First-principles data

## (001)-oriented ordered Ta₀.₂Nb₀.₈Mo surface [P4/mmm], terminated by Mo over Ta
r2SCAN results
WF: 3.80 eV

## (110)-oriented Y₃Cu₂ surface [Cmmm], terminated by Y over Cu
r2SCAN results
WF: 3.20 eV

## (001)-oriented Y₂Rh₂CuSi₃ surface [Amm2], terminated by Cu over Si
r2SCAN results
WF: 3.87 eV

## Y2CuGa2 [C2/m], (20-1) surface, ending in Y over YGa
r2SCAN results
WF: 3.11 eV

## C14 TiZn2 [P63/mmc], (10-11) surface, ending in 2 Zn over Zn
r2SCAN results
WF: 4.53 eV

## Ba2BiCu2S5 [C2/m], (001) surface, ending in S over Bi
r2SCAN results
WF: 5.48 eV

## (010)-oriented MnNi₅ surface [Cmmm], terminated by 2 Ni over MnNi
r2SCAN results
WF: 4.64 eV

## (114)-oriented Mg₇Sn surface [I4/mmm], terminated by Mg₇Sn over Mg₇Sn
r2SCAN results
WF: 3.78 eV

## BaScO3 [Pm-3m], (211) surface, ending in 2 O over BaScO
r2SCAN results
WF: 5.88 eV

## (100)-oriented Mg₄Pt₃Au surface [P4/mmm], terminated by 2 Pt (out of Pt₃Au) over 3 Mg (out of 4 Mg) and Pt₃Au
r2SCAN results
WF: 4.26 eV

## (101̄1)-oriented Bi2Te3-type indium(III) telluride surface [R3̄m], terminated by Te over In and Te
r2SCAN+rVV10 results
WF: 5.95 eV

## (100)-oriented Fe₂TiGa surface [Fm3̄m], terminated by 2 Fe over TiGa
r2SCAN results
WF: 3.82 eV

## (001)-oriented TiCuGa₂ surface [P4/mmm], terminated by 2 Ga over TiCu
r2SCAN results
WF: 4.73 eV

## (0001)-oriented Zr₅Pb₃Sb surface [P6₃/mcm], terminated by Zr₂Sb over Zr₃Pb₃
r2SCAN results
WF: 3.36 eV

## (010)-oriented Li₄Si₂H surface [Cmmm], terminated by half a plane of Li₂H over Li
r2SCAN results
WF: 2.38 eV

## (100)-oriented half-Heusler MgNiBi surface, terminated by half a plane of Ni over MgBi
r2SCAN results
WF: 4.06 eV

## Sr2PtGa3 [P-6m2], (10-10) surface, ending in 2 Sr over PtGa
r2SCAN results
WF: 2.43 eV

## (111)-oriented L12 ScPt₃ surface, terminated by ScPt₃ over ScPt₃
r2SCAN results
WF: 4.85 eV

## (0001)-oriented TiPtGa surface [P6₃/mmc], terminated by half a plane of Ti over PtGa
r2SCAN results
WF: 3.59 eV

## (001)-oriented Ca₂Mg₂In₂N surface [I4₁/amd], terminated by Ca₂N over Mg
r2SCAN results
WF: 2.43 eV

## (010)-oriented orthorhombic perovskite CaVO₃ surface, terminated by CaO over O
r2SCAN results
WF: 2.14 eV

## (011̄2)-oriented Ba₃YMnS₆ surface [R3̄c], terminated by half a plane of Ba over S
r2SCAN+rVV10 results
WF: 4.03 eV

## (001)-oriented Sc₅Ag₄In surface [P4/mmm], terminated by Ag over Sc, Ag, Sc and In
r2SCAN results
WF: 4.04 eV

## (112̄1)-oriented Sc₃AgAl₃Si₂ surface [P6̄2m], terminated by 2 Si over 2 Sc
r2SCAN results
WF: 4.14 eV

## (112̄0)-oriented Zr₆FeSb₂ surface [P6̄2m], terminated by Zr over 2 Zr
r2SCAN results
WF: 3.47 eV

## B2 ZrPd [Pm-3m], (111) surface, ending in Zr over Pd
r2SCAN results
WF: 3.23 eV

## (001)-oriented MnPt₅ surface [C2/m], terminated by MnPt₂ over 3 Pt
r2SCAN results
WF: 5.22 eV

## (101)-oriented ordered Zr₂.₅Ti₀.₅Zn₂ surface [P4/mmm], terminated by ZrZn over ZrZn and ZrTi
r2SCAN results
WF: 3.90 eV

## W2MnB2 [P4/mbm], (100) surface, ending in Mn over B
r2SCAN results
WF: 4.02 eV

## (001)-oriented Sc₄Te₄Se surface [C2/m], terminated by Te over Sc and Te
r2SCAN+rVV10 results
WF: 4.40 eV

## Ti5VC3 [C2/m], (110) surface, ending in Ti over Ti and 2 C
r2SCAN results
WF: 3.46 eV

## (131)-oriented YNiGe₂ surface [Cmcm], terminated by Ni over Ge
r2SCAN results
WF: 4.10 eV